DFT-r2SCAN run on Σ27 (115)[1-10] symmetric tilt GB in fcc Cu containing Mg, 1.0 solutes per nm² of boundary (remark: this method missed its lab check; may depend on the cell's size) finished: segregation energy from its most stable site in bulk Cu (negative if bound) (most stable site) = -0.51 eV